SrMg(CO3)2 (space group R-3); an optimally tuned hybrid (PBE-based); tuned percentage of short-range HF exchange 36.6 %; Wannier function spread (tuning orbital) 1.57 Å²
příbramite (copper antimony diselenide); an optimally tuned hybrid (PBE-based); tuned percentage of short-range HF exchange 24.7 %; Wannier function spread (tuning orbital) 3.52 Å²
Rb2SnAs2 (space group Ibam); an optimally tuned hybrid (PBE-based); tuned percentage of short-range HF exchange 26.0 %; Wannier function spread (tuning orbital) 3.43 Å²
Ba4O(IO6)(OH) (space group Amm2); an optimally tuned hybrid (PBE-based); tuned percentage of short-range HF exchange 22.0 %; Wannier function spread (tuning orbital) 2.32 Å²
β-lithium metagallate; an optimally tuned hybrid (PBE-based); tuned percentage of short-range HF exchange 30.3 %; Wannier function spread (tuning orbital) 0.89 Å²
TlAgS (space group Pnma); an optimally tuned hybrid (PBE-based); tuned percentage of short-range HF exchange 17.3 %; Wannier function spread (tuning orbital) 3.38 Å²
CsBeF3 (space group Cmc21); an optimally tuned hybrid (PBE-based); tuned percentage of short-range HF exchange 46.5 %; Wannier function spread (tuning orbital) 1.12 Å²
lanarkite-type Pb2O(SeO4); an optimally tuned hybrid (PBE-based); tuned percentage of short-range HF exchange 18.7 %; Wannier function spread (tuning orbital) 3.27 Å²
K2CdO2 (space group Pbcn); an optimally tuned hybrid (PBE-based); tuned percentage of short-range HF exchange 22.4 %; Wannier function spread (tuning orbital) 1.31 Å²
chalcopyrite copper thiogallate; an optimally tuned hybrid (PBE-based); tuned percentage of short-range HF exchange 25.2 %; Wannier function spread (tuning orbital) 3.57 Å²
Li2AgSb (space group F-43m); an optimally tuned hybrid (PBE-based); tuned percentage of short-range HF exchange 22.2 %; Wannier function spread (tuning orbital) 4.48 Å²
LaLuSeS2 (space group Cmc21); an optimally tuned hybrid (PBE-based); tuned percentage of short-range HF exchange 32.2 %; Wannier function spread (tuning orbital) 2.84 Å²